[r²SCAN] Ru3Ni2Al5 (space group P4/mmm): room-temperature resistivity = 13 μΩ-cm
[SevenNet-0+D3(BJ) (machine-learned potential)] ThCdNAs (space group R-3m) (remark: without LO-TO splitting): highest phonon wavenumber at q = 0 (without LO–TO splitting) = 548 cm⁻¹
[r²SCAN] AlB2N3 (space group P6_3mc), -1.5% biaxial strain in the (0001) plane, other dimensions held: theoretical Eg (direct) = 5.608 eV
[r²SCAN] AgAcPH (space group P4/nmm), +2.4% shear strain between [100] and [001]: lowest optical-branch frequency at the BZ center (negative for an imaginary mode) = 62.25 cm⁻¹
[LDA] PdPt4Ag4 (space group I4/mmm): near-Fermi-level density of states (DOS, window half-width ≈ 0.4 eV) = 0.815 states/eV per atom
[PET-MAD-S 1.6 (machine-learned potential)] Sc2InAl2N5 (space group R-3m) (remark: without LO-TO splitting): highest phonon wavenumber at q = 0 (without LO–TO splitting) = 728 cm⁻¹
[SevenNet-0 (machine-learned potential)] LiPbCl3 (space group Pm): V/N = 31 Å3/atom
[PBEsol] delta-Al3Ni2 (remark: without LO-TO splitting): highest phonon wavenumber at q = 0 (without LO–TO splitting) = 385 cm⁻¹
[PBEsol] CdMgSSe (space group Pmm2) (remark: without LO-TO splitting): highest phonon wavenumber at q = 0 (without LO–TO splitting) = 332 cm⁻¹
[PBEsol] Ni2CuAl (space group Pmmm): room-temperature resistivity = 5 μΩ-cm
[PBEsol] CsK2AsO4 (space group I-42m), at 5 GPa: lowest optical-branch frequency at the BZ center (negative for an imaginary mode) = 55.29 cm⁻¹, average electronic part of the relative permittivity = 2.870, mean long-wavelength refractive index = 1.694, Δn (ne − no) = -0.002
[PET-OMat-S (machine-learned potential)] SnSi11 (space group P-4m2): second-order elastic constant C44 = 63.16 GPa, νH = 0.228, theoretical Vickers hardness (Hv, empirical model) = 8.091 GPa, aggregate compressional wave velocity VP = 7.430 km/s, polycrystalline shear wave velocity = 4.411 km/s, Debye temperature from elastic constants = 523.1 K
[BLYP] BaCo2Ge2 (space group I4/mmm): lowest optical-branch frequency at the BZ center (negative for an imaginary mode) = 91.37 cm⁻¹
[PBEsol] K2Mg2Si2O7 (space group P-31m), at 3 GPa: lowest optical-branch frequency at the BZ center (negative for an imaginary mode) = 137.3 cm⁻¹
[HSE06] RbC2O2 (space group C2/m): theoretical VBM–CBM gap = 4.2 eV
[LDA] VNIBr3 (space group P-1) (remark: doubtful): hole conductivity effective mass (directional harmonic mean) = 1.579 mₑ
[r2SCAN+D3(BJ)] ordered Ga0.2Al0.8P (space group I-4), -0.5% biaxial strain in the (110) plane: average electronic part of the relative permittivity = 7.694, mean long-wavelength refractive index = 2.774
[r²SCAN] TiZrTaSe6 (space group P3m1): near-Fermi-level density of states (DOS, window half-width ≈ 0.2 eV) = 0.364 states/eV per atom
[MACE-MPA-0 (machine-learned potential)] ordered Ge0.625Sn0.375 (space group R3m): enthalpy of formation = 0.1 eV/atom
[r²SCAN] K2Li2HfTe4 (space group C222): static dielectric constant = 10
[PBEsol] FeIn3 (space group P4_2/mnm), on the lattice of RuIn3 (remark: without LO-TO splitting): highest phonon wavenumber at q = 0 (without LO–TO splitting) = 209 cm⁻¹
[PBEsol] NbTiSi (space group P-62m): V/N = 16 Å3/atom
[LDA] BaRh2Sb2 (space group I4/mmm): enthalpy of formation = -0.6 eV/atom
[r²SCAN] MgGaTlSe2Te2 (space group C2), +4.5% shear strain between [001] and [010]: total energy per atom referenced to zero strain = 3.794 meV/atom, shearing stress (τ) = 0.872 GPa